{"compound": "F3InTl", "space_group": "#139", "system": "(101) surface, 12.7 Å film", "method": "r²SCAN+rVV10", "remark": "doubtful", "work function [eV]": 4.4}
{"compound": "Au2HfPd", "space_group": "#59", "system": "(001) surface, 10.0 Å film", "method": "r2SCAN meta-GGA", "work function [eV]": 4.5}
{"compound": "Al4Ge2La2Rh", "space_group": "#139", "system": "(100) surface, 8.5 Å film", "method": "r²SCAN+SOC", "work function [eV]": 3.6}
{"compound": "Mo3NbW", "space_group": "#107", "system": "(110) surface, 4.5 Å film", "method": "DFT (PBEsol)", "work function [eV]": 4.5}